Simulation summary

Calculations on MgCdSSe (No. 25) with DFT-PBEsol yield a lattice constant a of 4.163 Å, a lattice constant b of 4.170 Å and a lattice constant c of 5.825 Å.
Calculations on F substituting for O in CoNiO2 (R-3m) (12.5% F) with DFT-PBEsol (remark: not the ground state) yield a lattice constant a of 2.882 Å, a lattice constant c of 15.29 Å, a mean distance from the doped site to its 6 nearest neighbours of 2.242 Å and a change in volume per atom of 3.866 %.
With DFT-PBE, we obtain for Ga2AlN2P (No. 8) a lattice constant a of 12.79 Å, a lattice constant b of 3.400 Å and a lattice constant c of 8.143 Å.
With rev-vdW-DF2, we obtain for Ge3Br2I4 (No. 164) a lattice constant a of 4.170 Å and a lattice constant c of 20.17 Å.